First-principles data

Compound, Case, Functional, Remark, Result
CF3CCHC(CF3)O* → CF3CCHC(CF2)O* + F* step on the (101) face of Al/Cu-terminated θ-CuAl2, -, r²SCAN+rVV10//rev-vdW-DF2, not checked against measurements, ΔE_r (each adsorbed species calculated separately) -1.49 eV
Ge diffusion along the Rh(111)/Ti-terminated TiN(111) coincidence interface, "16:13 lattice match, 13.9° rotation, strains of -0.4% and -0.4% in TiN", GGA-PBEsol, the same calculation in r2SCAN missed its lab check; an idealized interface, relative stability of substitutional Ge (energy above the lowest-energy Ge state there) 0.00 eV
layered hexagonal (held flat) GaN with Mg on 16.7% of the cation sites and Sn on 16.7% of the cation sites, "stress-free, one quasi-random Ga32Mg8Sn8N48 cell", r²SCAN, not checked against measurements, total energy difference with respect to the wurtzite phase 353.0 meV per formula unit
•Ga≡As3 defect near the HfO2/GaAs(110) interface, "1.0 Å into the GaAs from interface 1, the upper (110) face of GaAs against HfO2, total charge 0, reaction: Ga• + H2O → Ga-OH + H", RPBE, "one path at one site in one model; the released atom ends up bonded, not free; may include a change elsewhere in the stack; not checked against measurements", reverse barrier 1.08 eV
SnO2 (amorphous), "one triplet O2 molecule, guest stationary in the most stable position of one cell, its centre 1.83 Å from the nearest atom of the empty glass, nearest guest–host pair O–O at 2.38 Å", r²SCAN+rVV10, a learned potential made the glass; the search can miss sites where the gas takes an electron or reacts, "largest harmonic wavenumber of the guest species with the host immobilized 1560 1/cm; 2nd highest harmonic eigenfrequency of the guest with the glass immobilised 290 1/cm; harmonic vibrational frequency of the guest's 3rd highest mode with the glass atoms frozen 270 1/cm; ω_harm of the guest (4th highest mode, fixed host) 240 1/cm; ω_harm of the guest (5th highest mode, fixed host) 220 1/cm; ω_harm of the guest (6th highest mode, fixed host) 140 1/cm"
corundum (Al2O3), "nearest-neighbor Zn_{Al}–Hf_{Al} pair, minimum-energy configuration at every charge state", r²SCAN, the supercell may bias an open shell's anisotropy; not checked against measurements, "slope of defect formation energy vs. (001) biaxial tensile strain, charge state +1, Fermi level at VBM -321 meV/%; strain derivative of the defect formation energy for uniaxial stress along [100] (tensile strain positive), charge state +1, E_F at the VBM, minimum over defect orientations -138 meV/%; upper limit over orientations of the formation energy vs. tensile strain slope, uniaxial stress along [100], charge +1, Fermi energy at the valence band edge -94 meV/%"
bare Ru(0001), "one impact of a neutral 50 eV Ar atom, incident along the normal, on a line that passes 1.49 Å from Ru at the top and 1.54 Å from Ru at the top, slab at 0 K, depths below the host's highest atom, negative above it", r²SCAN molecular dynamics, "one trajectory, not a mean", potential energy gained by the system at time 639.2 fs 9.66 eV
bare Al(111), "ordered monolayer of the carboxylic acid C13H10O2 (R-COOH → RCOO* + ½ H2, R = biphenyl-4-yl)", BEEF-vdW on rev-vdW-DF2 geometries, "not checked against measurements; a thicker slab binds a little more weakly; a small difference, which magnifies errors", differential reaction energy per molecule from 3.63 to 4.15 molecules/nm² (negative = favorable) -2.9 eV; differential reaction energy per molecule from 4.15 to 4.84 molecules/nm² (negative = favorable) -1.3 eV